Simulation summary

Crystal; Symmetry; System; Functional; Remark; Result
wurtzite AlN; P63mc; Zr on Al's site next to a vacancy of Al, charge +1, spin 3/2, about Cs symmetry, nucleus: N with 3 Al at 1.89 to 1.94 Å and 1 Zr at 2.93 Å, 3.55 Å from the atom with the most spin; DD-PBE0 on HSE06 geometries; the ground state is unsure; "isotropic ¹⁴N hyperfine coupling a 9.38 MHz; axial ¹⁴N hyperfine coupling b (A∥ = a + 2b) 12.2 MHz; quadrupole coupling eQVzz/h of ¹⁴N 5.19 MHz; net spin on the atom (in its Voronoi cell) 0.811 electrons"
polar Pca2_1 Hf0.5Zr0.5O2(001) slab between the (110) faces of two molybdenum electrodes shorted together; -; 8 cation planes thick, ordered alloy, bcc Mo strained to fit the film, abrupt single-domain model, polarization counted from cubic fluorite, with Mg in place of all the outermost cations and 1 O removed for each outermost cation at its top interface, at the bottom electrode; PBEsol on r²SCAN+rVV10 geometries; "the same calculation in r2SCAN+rVV10 missed its lab check; includes any change in the interface's bonding"; change in the electron barrier on polarization switching (pointing away from the electrode minus toward it) 0.29 eV
lone yttrium adatom on suspended monolayer 1H-MoSe2 with one oxygen dopant replacing an Se atom of the upper face; -; at its energetically most favourable site; r²SCAN+rVV10; -; shortest Y-Mo distance 2.89 Å
clean (001)-oriented monoclinic HfO2 surface; -; O atom (bonded to Ru, and to O and Hf of the surface) of intact adsorbed RuO4, θ = 0.95 nm⁻²; PBEsol ΔSCF on r²SCAN+rVV10 geometries; "its lab check passed, but had no case like this; the surface is metastable, as it has a lower form; a bond of the surface opens; less sure, as electrons probably drifted into a level that the hole pulls down"; "core-level O 1s binding energy (from the vacuum level of the adsorbate-free surface, calibrated to one measured line) 539.21 eV; core-level O 1s binding-energy shift (relative to the substrate's own line) 3.02 eV"
a free-standing (011) film of 8 cation layers cut from polar orthorhombic (Pca21) ZrO2; -; polar axis c, with 1 NH3 taken up on each face per 38 Å² cell; one-shot HSE06 on r²SCAN+rVV10 orbitals and geometries; "not checked against measurements; the bare film is only metastable; it may have no barrier to the lower form; sensitive to the arrangement of H; only metastable"; change in ionisation energy from the bare film (from the bulk band edge, mean of both faces) 0.35 eV
alpha-aluminum(III) oxide; -; defect pair of Ge on the Al site and Zr on the Al site, charge +1, spin 1/2, about C3 symmetry, nucleus: Al with 6 O at 1.82 to 2.06 Å, 2.92 Å from the atom with the most spin, mean of 3 alike; HSE06; "this charge is never the stable one; the isotropic part lacks core polarization"; "principal ²⁷Al hyperfine value (smallest in size) -3.19 MHz; principal ²⁷Al hyperfine value (middle in size) -4.42 MHz; principal ²⁷Al hyperfine value (largest in size) -4.88 MHz"
aqueous reaction H2O2 + H16Ge10 (SMILES [GeH2]1[GeH]2[GeH2][GeH]3[GeH2][GeH]1[GeH2][GeH]([GeH2]2)[GeH2]3) → H2O + H16Ge10O (SMILES [O]1[GeH2][GeH]2[GeH2][GeH]3[GeH2][GeH]1[GeH2][GeH]([GeH2]2)[GeH2]3); -; 1 M undissociated species in pure water, implicit solvent only; PBE0-D3(BJ)/SMD//B3LYP-D4; checked against only a few measurements; Gibbs energy of reaction at 25 °C -309.8 kJ/mol
Ag(100) surface carrying 18.1 adsorbed oxygen atoms per nm², with no termination before adsorption; -; reaction H2O(g) → O(surface) + H2(g), surface area of 1.33 nm² per cell; RPBE//r²SCAN+rVV10; "r2SCAN+rVV10 missed its lab check; a rebuilt layer, which a real surface needn't reach; the slab may be too thin"; mean reaction energy (from zero up to this coverage) 2.33 eV
gaseous CoCl2(OMe2); -; name: dichloro(dimethyl ether)cobalt; G0W0@ωB97X-D3(BJ)//ωB97X-D3(BJ); not checked against measurements; "binding energy of occupied level 7 (counted from the highest, with levels of like energy grouped) 11.2 eV; binding energy of occupied level 8 (counted from the highest, with levels of like energy grouped) 11.4 eV; binding energy of occupied level 9 (counted from the highest, with levels of like energy grouped) 11.7 eV; binding energy of occupied level 10 (counted from the highest, with levels of like energy grouped) 11.8 eV; binding energy of occupied level 11 (counted from the highest, with levels of like energy grouped) 11.9 eV; binding energy of occupied level 12 (counted from the highest, with levels of like energy grouped) 12.1 eV"
gaseous Al(GeH3)Cl2; -; name: dichloro(germyl)aluminium; binary-encounter-Bethe (BEB) theory on G0W0 levels//ωB97X-D3(BJ); not checked against measurements; "total electron-impact ionization cross section at 12 eV 0.246 Å²; total electron-impact ionization cross section at 15 eV 2.35 Å²; total electron-impact ionization cross section at 20 eV 6.21 Å²; total electron-impact ionization cross section at 30 eV 11.0 Å²; total electron-impact ionization cross section at 50 eV 14.2 Å²; total electron-impact ionization cross section at 70 eV 14.3 Å²"
zircon (ZrSiO4); -; N on the O site, M_tot = 2 μ_B at q = +3, M_tot = 1 μ_B at q = +2, metastable state at q = +2; HSE06; "one charge is never the lowest (negative U); the same atoms are lower as another defect"; "mass-weighted displacement ΔQ between the charge states (+3/+2) 3.36 amu^½ Å; largest displacement of an atom between the charge states (+3/+2) 0.52 Å"
organosilicate glass (SiCOH) with CH2 as a quarter of its bridges (modelled as Si32C16O48H32); -; reaction Si-C + CH3OH → Si-OCH3 + H-C of one molecule with one Si-C bond, at one 1.88 Å bond picked as typical, with the attacked Si bonded to 2 O and 2 C, and the leaving C to 2 H and 2 Si at angles of 107°, 108° and 118° to the bond; rev-vdW-DF2 on r²SCAN+rVV10 geometries; "the same calculation in r2SCAN+rVV10 missed its lab check on reaction energies; the glass is a bond-switching model"; reaction energy (from the free gas and the empty glass, negative if favourable) -0.37 eV
the gas-phase oxidative addition Ir(Me-amd)(CO) + CH4 → IrH(Me-amd)(CH3)(CO); -; Me-amd: N,N'-dimethylacetamidinate; PBE0-D3(BJ)//ωB97X-D3(BJ); the same calculation in ωB97M-V missed its lab check on activation energies; transition-state enthalpy at 298 K (relative to the separated reactants, singlet path, step 2 of 2) -75.1 kJ/mol
polar Pca2_1 ZrO2(001) slab between the (110) faces of two molybdenum electrodes shorted together; -; 8 cation planes thick, bcc Mo strained to fit the film, abrupt single-domain model, polarization counted from cubic fluorite, with 1/2 N added for each outermost cation at its top interface; LDA on r²SCAN+rVV10 geometries; not checked against measurements; "difference between the polarities in the two interfaces' mean electron barrier (polarized up minus down) -0.32 eV; energy difference between the polarities (polarized up minus down) 0.03 J/m²"
bare Ru(0001); -; "band of the C-H stretch of CH3 bonded to N (the 3rd highest in wavenumber of 3 such; one mode per cell) at the reacting site after the step SiMe3* → SiMe2* + Me* (earlier: SiMe3(NMe2) dissociates at its bond to NMe2), 1.0 nm² cell"; r²SCAN+rVV10; the product may have lower forms; "mean length of the stretching bonds 1.111 Å; Cartesian force constant between the bond's two atoms (along the bond) 24.5 eV/Å²"
amorphous oxide with a metal composition of In:Ga:Zn = 10:1:1; -; "Zn atom (neighbours O at 1.92, 2.04 and 2.07 Å; H at 1.65 Å; nearest metal Zn at 3.22 Å; 1.65 Å from the defect) at an O vacancy holding one H (charge -1; as H on metal; the missing O was bonded to 3 In and 1 Zn; nearest metals In at 2.1 Å, In at 2.1 Å, Zn at 2.2 Å, In at 2.6 Å and Zn at 3.7 Å)"; LAK on r²SCAN geometries; "such values missed their lab check; a learned potential made the glass; it may ionize in a larger cell; metals trap two of the electrons, and in HSE06 such forms are almost never as stable as charge +1"; "quadrupole coupling C_Q of ⁶⁷Zn 29.1 MHz; field-gradient asymmetry η 0.63"